Calculated properties

We ran r2SCAN+rVV10 on Mg₃HgS₄ (I4̄2m, No. 121) and found that its net spin moment is 0.0 μB/atom.
When α-GaPO₄ (P3₁21, No. 152) is calculated with DFT (r2SCAN), the formation enthalpy is -2.3 eV per atom. As measured, GaPO4 (P3121) has a formation enthalpy of -1413 kJ/mol (trigonal).
When a (123̄0)-oriented TlMo₃Se₃ surface (P6₃/m, No. 176) is calculated with DFT (r2SCAN), the surface energy is 0.2 J/m2.
When CuMg₂AlTe₄ (I4̄2m, No. 121) is calculated with r2SCAN+rVV10, the modulus of rigidity (G) is 18 GPa and the Young's modulus is 47 GPa.
We ran r2SCAN+rVV10 on a (0 0 1)-oriented Tl₂SeS surface (Fmmm, No. 69) and found that its surface energy is 0.3 J/m2.
We ran DFT (r2SCAN) on CuSbS₃ (P2₁/c, No. 14) and found that its r2SCAN electronic dielectric constant is 10.04.
We ran r2SCAN+rVV10 on AgHg2InS4 (I-4) and found that its net spin moment is 0.0 μB/atom.
When Bi2In3O8 (C2/m) is calculated with DFT (r2SCAN) (remark: the magnetic order is undecided), the maximum local magnetic moment is 0.10 μ_B, the magnetization is 0.04 T and the magnitude of the spin polarization at the Fermi level is 18 %.
When the (11-1) surface of UCo3Si2 (C2/m) is calculated with r2SCAN+rVV10, the surface energy is 2.5 J/m2.
We ran hybrid DFT (HSE06) on GdSb₂O₄I (P2₁/c, No. 14) and found that its calculated band gap is 3.0 eV.
When the (010) surface of Rb2MgO2 (Ibam) is calculated with DD-RSH-CAM, as a correction to r2SCAN+rVV10 (remark: about 0.9 eV less on a face of like energy), the DD-RSH-CAM ionization potential is 4.24 eV and the DD-RSH-CAM electron affinity is -1.85 eV.
When a (1 1 1̄)-oriented Na₄CuTeO₆ surface (P2/c, No. 13) is calculated with DFT (r2SCAN), the surface energy is 0.7 J/m2.
We ran r2SCAN+rVV10 on a (0 0 1)-oriented Ag₂HgGeTe₂S₂ surface (C2, No. 5) and found that its surface energy is 0.4 J/m2.
When Ba₂InTaO₆ (Fm3̄m, No. 225) is calculated with derived from HSE06, and from the study of doping limits (r2SCAN, against HSE06's band edges), the width of the Fermi-level window between the doping limits is 2.95 eV.
We ran r2SCAN+U on SrBiVO₅ (P1̄, No. 2) and found that its K0 is 41 GPa.
We ran RPBE on a (0 0 1)-oriented Mn₂₄Ni₅ surface (C2, No. 5) and found that its RPBE molecular adsorption energy of N₂ is -0.31 eV.